Computed values

rhombohedral CoPdO<sub>3</sub> [R-3], neutral interstitial cobalt, supercell size: 40 atoms, reference: pure elements by LDA (remark: doubtful: it includes the strain energy of another functional's geometry) → formation energy E<sub>f</sub> 1.0 eV
triclinic Ti<sub>6</sub>Cr<sub>2</sub>C<sub>3</sub>N<sub>5</sub> [P1], neutral carbon vacancy (site 2 of 3), supercell size: 32 atoms, reference: pure elements by PBEsol → formation energy E<sub>f</sub> 0.7 eV